Computed values

transition-state theory on HSE06-D3(BJ)//r2SCAN+rVV10 run on amorphous SiO2 surface with an OH density of 4.1 nm⁻², reaction [C2H3O2]* + AlMe2(OiPr) → Me* + [C2H3O2]AlMe(OiPr) (AlMe2(OiPr) = isopropoxodimethylaluminium) at a full inhibitor layer of acetic acid (bound by AcOH + OH* → C2H3O2* + H2O; 3.4 per nm²), less one molecule per cell,, lateral cell area 1.45 nm², under 10 Pa of gas (remark: not checked against measurements; a higher saddle may lie on the way; an unconfirmed saddle; one patch of a glass that a learned potential made; the slab has a lower form; with estimated vibrations) finished: log₁₀ of the net reaction rate per surface site (s⁻¹) at 150 °C, side reactions ignored = -6.9, log₁₀ of the net reaction rate per surface site (s⁻¹) at 250 °C, side reactions ignored = -5.9, log₁₀ of the net reaction rate per surface site (s⁻¹) at 350 °C, side reactions ignored = -5.4